Calculated properties

breaking of the Si-N bond in a cluster model of SiCN, Si(NH2)3-NHSi(CH3)3, on reaction with F⁻ in the aqueous phase, 1 M etchant, 3 more waters treated explicitly, associative channel by PBE0-D3(BJ)/SMD//B3LYP-D4 (remark: this method missed its lab check; the change with temperature is unreliable; ωB97M-V's Si-N barriers are far below those from measured etch rates) → log₁₀(k_TST/s⁻¹) per bond (80 °C, [etchant] = 1 M) -0.7